{"formula": "La2Pd4As3Te", "sg": "P-4m2", "xc": "r2SCAN meta-GGA", "electronic density of states at the Fermi level N(E_F) [per eV per atom]": 0.48}
{"formula": "Ni5FeO10B2", "sg": "Pmc21", "xc": "r2SCAN+U", "electron effective mass along [100] [m_e]": 0.75, "electron effective mass along the c axis [m_e]": 5.7}
{"formula": "AuSc4PSe2", "sg": "P2/m", "xc": "r2SCAN meta-GGA", "elastic constant C46 [GPa]": 21.9}
{"formula": "GaNi3Mn2", "sg": "P-3m1", "xc": "r2SCAN meta-GGA", "net magnetization [Bohr magnetons per atom]": 1.61}